First-principles data

compound & space group & functional & remark & result \\
\hline
monoclinic RbKCdBr4 & P21/m & hybrid DFT (HSE06) & - & calculated direct gap E_g^dir 4.39 eV; calculated band gap in the presence of spin-orbit coupling 4.33 eV \\
tetragonal La2Rh4Sn3As & P-4m2 & DFT (r2SCAN) & - & N(E_F) with SOC 0.51 per eV per atom \\
monoclinic Ta5Cu & C2/m & DFT (r2SCAN) & - & shear modulus 63.4 GPa; Young's modulus 172 GPa; Poisson coefficient 0.36; ρ_calc 15.7 g/cc; bulk modulus B 198 GPa; elastic anisotropy index Aᵁ 0.59 \\
tetragonal RhAl5 & I4/mcm & DFT (r2SCAN) & metallic, and in good metals electrons carry most of the heat & κ_e (Wiedemann–Franz, 300 K) 17 W/(m K); B/G ratio 2.27; compressional wave velocity 6.63 km s⁻¹; S-wave velocity V_S 3.49 km s⁻¹; average sound velocity 3.91 km s⁻¹; T_Debye 457 K; theoretical minimum κ_L 1.2 W/(m K) \\